Calculated properties

Task: estimate the r²SCAN+rVV10 result for Hf4S6SeTe in P3m1.
Answer: density of states within about 0.4 eV of the Fermi energy 0.192 states/eV per atom

Q: What does DFT-HSE06 give for AuLi₂ intermetallic in I4₁/amd?
A: The density of states within about 0.4 eV of the Fermi energy is 0.274 states/eV per atom.

Q: What does DFT-PBEsol give for Ta2W9Mo in P-3m1 (+1.6% biaxial strain in the (11-20) plane, other dimensions held)?
A: The density of states within about 0.4 eV of the Fermi energy is 0.405 states/eV per atom, the strain energy per atom is 16.40 meV atom⁻¹ and the half-trace of the in-plane stress tensor (compression negative) is 10.20 GPa.

Q: What does DFT-PBEsol give for WNbTa₆C₄N₄ in Fmm2 (-1% uniaxial strain along [010])?
A: The density of states within about 0.4 eV of the Fermi energy is 0.440 states/eV per atom, the strain energy per atom is 1.720 meV atom⁻¹ and the uniaxial stress (tension positive) is -5.263 GPa.

Task: estimate the DFT-PBEsol result for ordered Cd₀.₅Hg₀.₅Se in P4/mmm (at 1 GPa).
Answer: density of states within about 0.4 eV of the Fermi energy 0.388 states/eV per atom

Q: What does MS-B86bl give for CdSiAs2 in Pmn21?
A: The density of states within about 0.4 eV of the Fermi energy is 0.111 states/eV per atom.

Task: estimate the rev-vdW-DF2 result for ordered WVS₂.₅Te₁.₅ in Pm (-1.5% biaxial strain in the (100) plane).
Answer: density of states within about 0.4 eV of the Fermi energy 0.578 states/eV per atom, strain energy per atom 3.188 meV atom⁻¹ and half-trace of the in-plane stress tensor (compression negative) -1.605 GPa

Task: estimate the DFT (LDA) result for VSiC₂ in P3m1.
Answer: density of states within about 0.4 eV of the Fermi energy 0.393 states/eV per atom

Q: What does HISS give for CoPdAu2In in P3m1 (-2% uniaxial strain along [0001])?
A: The density of states within about 0.4 eV of the Fermi energy is 0.309 states/eV per atom, the max. atomic spin moment m_s is 2.059 μB, the strain energy per atom is 4.138 meV atom⁻¹ and the uniaxial stress (tension positive) is -3.645 GPa.

Task: estimate the BEEF-vdW result for Sn₂Si₄C₃Ge₃ in Pmm2.
Answer: density of states within about 0.4 eV of the Fermi energy 0.048 states/eV per atom

Task: estimate the r²SCAN+rVV10 result for Ti₄CoNi₃ intermetallic in P1̄ (P-1 order with 38% unlike pairs).
Answer: density of states within about 0.4 eV of the Fermi energy 0.716 states/eV per atom and energy relative to the Cm ordering with 50% unlike pairs -2.253 meV atom⁻¹

Task: estimate the DFT-r2SCAN result for Mo₂CoPtAl₈ intermetallic in R3 (-1.5% biaxial strain in the (10-10) plane).
Answer: density of states within about 0.4 eV of the Fermi energy 0.323 states/eV per atom, strain energy per atom 6.423 meV atom⁻¹ and half-trace of the in-plane stress tensor (compression negative) -4.720 GPa

Task: estimate the mBEEF result for InNi₈CuSn₂ intermetallic in P3m1.
Answer: density of states within about 0.4 eV of the Fermi energy 0.804 states/eV per atom

Q: What does DFT-PBEsol give for LuBaP₂O₈ in P3̄m1 (-2% biaxial strain in the (0001) plane)?
A: The density of states within about 0.4 eV of the Fermi energy is 0.732 states/eV per atom, the strain energy per atom is 5.727 meV atom⁻¹ and the half-trace of the in-plane stress tensor (compression negative) is -3.047 GPa.

Q: What does r²SCAN+SOC give for the hafnium iridium antimonide HfIrSb in P4₂/mmc?
A: The density of states within about 0.4 eV of the Fermi energy is 0.424 states/eV per atom.

Q: What does DFT-r2SCAN give for Pt2GaS3 in Cm (on the lattice of Ni2GaS3)?
A: The density of states within about 0.4 eV of the Fermi energy is 0.317 states/eV per atom.